Simulation summary

With r²SCAN+rVV10, we obtain for the band of the antisymmetric Al-C stretch of CH3 bonded to two Al (mixed with the symmetric Al-C stretch of CH3 bonded to Al; one mode per cell) at the reacting site after the step O-SiMe3* + Al2Me6 → O-Al2Me5* + SiMe4 (earlier: SiMe3(NMe2) binds at O-H and loses NMe2 as HNMe2) on (101) surface of α-cristobalite SiO₂ with 4.9 Q³ silanols/nm² (in-plane cell area of 1.6 nm²) (remark: the product may have lower forms) an average length of the stretching bonds of 2.032 angstrom, a longitudinal Cartesian force constant between the bonded atoms of 7.2 eV/Å² and a contrib. of named motion to band of 41 %.
With DFT (PBEsol), we obtain for the band of the symmetric Si-Cl stretch of Cl bonded to Si (mixed with the skeletal bend at SiH bonded to two Cl and N; one mode per cell) at the reacting site after the step N-H* + SiHCl3 → N-SiHCl2* + HCl on β-Si3N4(0001) with 6.0 NH2 and 6.0 NH per nm² (1.5 nm² cell) (remark: the product may have lower forms) an average length of the stretching bonds of 2.074 angstrom.